First-principles data

When the fluorine-on-oxygen substitutional defect in InGaZnO4 (amorphous, low density, 5.24 g/cm³) (O site originally coordinated by two Zn at 2.02 and 2.04 Å and two In at 2.22 and 2.23 Å) is calculated with DD-PBE0 (remark: a learned potential made the glass; not checked against measurements; one site in one model), the transition level below conduction band (+1/-1) is -0.03 eV.